When MnFeAl (space group Pnma, no. 62) (ion: Mn, by: vacancy, directions: 1) is calculated with r2SCAN (on a learned potential's structures, which DFT didn't relax again where its forces were small, with any size correction from that potential's own relaxations), the V_Mn hopping barrier E_mig for the easiest percolating pathway is 1.17 eV.